r²SCAN+rVV10 run on tetragonal SbYZr [I4/mmm] (remark: the magnetic order is undecided) finished: maximum atomic magnetic moment μ_max = 0.07 Bohr magnetons, saturation magnetic polarisation Js = 0.05 T, magnitude of the spin polarization at the Fermi level = 17 %, energetic preference for ferromagnetism over the lowest-lying alternative ordering = 0.0 meV per magnetic atom
r2SCAN meta-GGA run on trigonal B2Lu4N2Y [P-3m1] (remark: the magnetic order is undecided) finished: maximum atomic magnetic moment μ_max = 0.38 Bohr magnetons, saturation magnetic polarisation Js = 0.10 T, magnitude of the spin polarization at the Fermi level = 46 %, energetic preference for ferromagnetism over the lowest-lying alternative ordering = 1 meV per magnetic atom
r2SCAN meta-GGA run on triclinic Na4Ni9O16Zn3 [P-1] (remark: the magnetic order is undecided) finished: maximum atomic magnetic moment μ_max = 1.62 Bohr magnetons, saturation magnetic polarisation Js = 0.23 T, energetic preference for ferromagnetism over the lowest-lying alternative ordering = -65 meV per magnetic atom
r2SCAN meta-GGA run on Co2TcO6 [P-31m] (remark: the magnetic order is undecided) finished: maximum atomic magnetic moment μ_max = 0.55 Bohr magnetons, saturation magnetic polarisation Js = 0.14 T, magnitude of the spin polarization at the Fermi level = 89 %, energetic preference for ferromagnetism over the lowest-lying alternative ordering = 2 meV per magnetic atom